Simulation summary

formula & symmetry & case & method & remark & result \\
\hline
amorphous WO3 with 4.1 OH per nm² (a model of tungsten's native oxide) & - & reaction O-H* + Ru(EtCp)2 → O-Ru(EtCp)* + EtCpH (Ru(EtCp)2 = bis(ethylcyclopentadienyl)ruthenium) at a full inhibitor layer of acetic acid (bound by AcOH + OH* → C2H3O2* + H2O; 3.4 per nm²), less one molecule per cell,, 1.46 nm² cell, gas at 10 Pa & transition-state theory on HSE06-D3(BJ)//r2SCAN+rVV10 & not checked against measurements; from a constrained structure, not a true saddle; its electronic state is in doubt; one patch of a glass that a learned potential made; the separated products may be too high; with estimated vibrations & log10 of the net rate per site in s⁻¹, ignoring competing reactions (150 °C) -10.8; log10 of the net rate per site in s⁻¹, ignoring competing reactions (250 °C) -8.2; log10 of the net rate per site in s⁻¹, ignoring competing reactions (350 °C) -6.9 \\
W$_{2}$B & I4/mcm & structure optimized with r2SCAN & r2SCAN + Boltzmann transport with a constant mean free path & this method missed its lab check; the lattice has imaginary phonons at 295 K in one or more functionals & apparent carrier density from the size of the mean Hall coefficient at 295 K 3.96 ×10²² cm⁻³; Hall mobility at 295 K per nm of mean free path 1.87 cm²/(V s) \\
amorphous In-Ga oxide (In:Ga = 1:1) & - & In atom (with a share of the trapped electrons; neighbours O at 2.11, 2.20, 2.27 and 2.41 Å; nearest metal In at 2.93 Å; 3.32 Å from the defect) at interstitial H (charge -1; as a hydroxyl; nearest metals Ga at 2.5 Å, In at 2.6 Å, Ga at 2.8 Å, In at 3.2 Å and In at 3.3 Å) & HSE06 ΔSCF on r2SCAN geometries & not checked against measurements; a learned potential made the glass; metals trap two of the electrons, and in HSE06 such forms are almost never as stable as charge +1; without the cell's charged background, about 0.2 eV higher per unit of positive charge & core-level In 3d binding-energy shift (relative to its element's mean in the defect-free film) -0.33 eV \\
HI/Ni(111) & - & - & rev-vdW-DF2 & this method missed its lab check; some starts fell apart, so it may be short-lived & adsorption energy (negative if bound) -0.61 eV \\
zinc blende Ga0.75Sc0.25N with In on 8.33% of the cation sites & - & stress-free, one quasi-random Ga32Sc12In4N48 cell & DFT (PBEsol) & not checked against measurements & energy relative to the wurtzite phase 47.4 meV per formula unit \\
polar o-HfO$_{2}$ with 9.38% of the cations replaced by Mn and 4.69% of the O sites left vacant as compensation & - & unstressed, one Hf$_{29}$Mn$_{3}$O$_{61}$ special quasi-random structure, single-domain, long axis labelled 1, positive 3 along the polarization relative to the fluorite parent phase & HSE06 hybrid DFT & not checked against measurements; the polar phase is strongly distorted & elastic constant C44 68 GPa; elastic constant C55 40 GPa; elastic constant C66 59 GPa \\
TiSi$_{2}$ & Cmcm & freestanding 0.46 nm (110) film, 8 atomic planes thick, silicon outermost on each side, initially 0.40 Å from the silicon plane beneath, conduction along [001] at 300 K, decomposed by atomic-sphere weights & r2SCAN meta-GGA & - & share of the ballistic conductance (layer 1 from the top, Si) 5.7 %; share of the ballistic conductance (layer 2 from the top, Si) 4.7 %; share of the ballistic conductance (layer 3 from the top, Si) 7.2 %; share of the ballistic conductance (layer 4 from the top, Ti) 32.5 % \\
polar orthorhombic (Pca21) HfO2 with Gd on 12.5% of the cation sites, Ge on 6.25% of the cation sites and compensating vacancies on 3.12% of the O sites & - & stress-free, one quasi-random Hf26Gd4Ge2O62 cell, uniform polarization reversal with oxygen crossing the cation planes, through Pbcm & DFT (PBEsol) & not checked against measurements; includes an atom's hop to another site & switching barrier 172.1 meV per formula unit; energy of the reversed state relative to the start, with the dopants left in place 10.9 meV per formula unit; spontaneous polarization (half the charge switched along c) 74.0 μC/cm² \\